Computed values

With MS1, we obtain for P_Te (next to 3 Hf) in Hf2Se4TaTe2 in P3m1, #156 (on 1 of 8 sublattice sites) a mean density of states in a window of roughly ±0.4 eV centred on EF of 0.319 states/eV per atom.